{"formula": "interstitial Na in amorphous BN with sp²-hybridized bonding", "case": "in charge state +1, mean value across supercells", "xc": "RPA on r²SCAN's orbitals", "remark": "not checked against measurements; the glass is a bond-switching model; from 1 of 3 cells", "r2SCAN-referenced change in the barrier to diffuse 10 Å away from the lowest site [eV]": -0.06}
{"formula": "one excess Al atom in organosilicate low-k dielectric (SiCOH) with 1/4 of bridges as CH2", "case": "in charge state +1, mean value across supercells", "xc": "RPA on r²SCAN's orbitals", "remark": "not checked against measurements; the glass is a bond-switching model; an electronic state is unsure; from 1 of 3 cells", "r2SCAN-referenced change in the barrier to diffuse 10 Å away from the lowest site [eV]": 0.14}